First-principles data

According to r²SCAN+D3(BJ)-ATM, a (001)-oriented surface of NbSn$_2$ (space group I4/mmm) (4.6 Å slab) has a surface energy of 1.21 J/m2.

At the r2SCAN level, a (100)-oriented surface of KNa$_2$CrO$_4$ (space group I$\bar{4}$2m) (8.6 Å slab) shows a surface energy of 0.55 J/m2.

At the r2SCAN level, a (10$\bar{1}$0)-oriented surface of Hf$_6$Sb$_2$As (space group P$\bar{6}$2m) (12.9 Å slab) shows a surface energy of 1.36 J/m2.

At the SOGGA level, a (110)-oriented surface of ZnAl (space group P4/mmm) (7.9 Å slab) (remark: doubtful: it includes the strain energy of another functional's geometry) shows a surface energy of 1.18 J/m2.

According to HSE12s, the (110) surface of HfPd2Ag (space group P4/mmm) (12.0 Å film) (remark: doubtful: it includes the strain energy of another functional's geometry) has a surface energy of 1.44 J/m2.

At the r²SCAN+rVV10 level, a (10$\bar{1}$0)-oriented surface of Y$_3$NiGa$_3$Si$_2$ (space group P$\bar{6}$2m) (5.9 Å slab) shows a surface energy of 1.33 J/m2.

According to r²SCAN+rVV10, a (110)-oriented surface of LiTaCoGa (space group F$\bar{4}$3m) (10.3 Å slab) has a surface energy of 2.46 J/m2.

At the r2SCAN level, a (110)-oriented surface of W$_5$Mo (space group P4/mmm) (8.9 Å slab) shows a surface energy of 3.47 J/m2.